DFT results

formula & space group & theory & shear modulus (Hill average) [GPa] & Young's modulus (Hill average) [GPa] & Poisson's ratio (Hill average) & longitudinal speed of sound in a polycrystal [km/s] & transverse speed of sound in a polycrystal [km/s] & elastic Debye temperature [K] \\
\hline
Mo$_{3}$Ru$_{3}$Al$_{5}$ & Cm & PET-OMat-S (machine-learned potential) & 72.16 & 188.6 & 0.307 & 5.936 & 3.133 & 423.7 \\